{"formula": "Si: the Si(001) surface with 3 Cl added and 2 Si removed, structure 308fe4", "xc": "PBEsol", "energy relative to the initial configuration [eV]": -0.40}